When the reaction Hf(MeCp)2Me(OMe) → Hf(MeCp)2(OMe)* + Me* (opening one of the surface's Si-Si bonds; Hf(MeCp)2Me(OMe) = methoxo(methyl)bis(methylcyclopentadienyl)hafnium) on H-capped silicon (100)-(2×1) surface, one H on each atom of the dimers (cell footprint 1.18 nm²) is calculated with optB88-vdW//r2SCAN+rVV10 (remark: r2SCAN+rVV10 missed its lab check on barriers; from a constrained structure, not a true saddle), the activation barrier (from the adsorbed state) is 1.38 eV and the transition-state energy (relative to the separated reactants) is 0.47 eV.
When the reaction Hf(MeCp)2Me(OMe) → C14H19HfO* + H* (by C-H scission; Hf(MeCp)2Me(OMe) = methoxo(methyl)bis(methylcyclopentadienyl)hafnium) at a full inhibitor layer of acetic acid (bound by AcOH → C2H3O2* + ½ H2; 7.4 per nm²) on clean tungsten (110) surface (cell footprint 1.48 nm²) is calculated with rev-vdW-DF2//r2SCAN+rVV10 (remark: not checked against measurements; from a constrained structure, not a true saddle; its electronic state is in doubt; the inhibitors move aside, over an unknown barrier), the activation barrier (from the adsorbed state) is 5.02 eV.